Computed values

Within HSE06, PbSnS3 (Pnma) is found to have a theoretical band gap of 1.60 eV. Experiment gives it a band gap of 1.05 eV (orthorhombic).

Within HSE06, Cu2CdGeTe3S (Cm, no. 8) is found to have a theoretical band gap of 0.76 eV.

Within HSE06, Na2YScSe4 (R-3m, no. 166) is found to have a theoretical band gap of 2.45 eV.

AgBeAuGeTe4 (I-4, no. 82) was studied in HSE06+D3, where its theoretical band gap equals 0.87 eV.